Calculations on tetrakis(dimethylamido)hafnium adsorbed on a full inhibitor layer of butylphosphonic acid (bound by BuPO3H2 + OH* → PC4H10O3* + H2O; 3.4 per nm²) on a-SiO2 slab with 4.1 surface OH per nm² (surface cell area 1.45 nm², p = 10 Pa) with transition-state theory on r²SCAN+rVV10 (remark: not checked against measurements; one patch of a glass that a learned potential made; the slab has a lower form; with estimated vibrations) yield a log10(θ) at adsorption-desorption equilibrium for the intact molecule, 250 °C, reactions ignored of -9.6.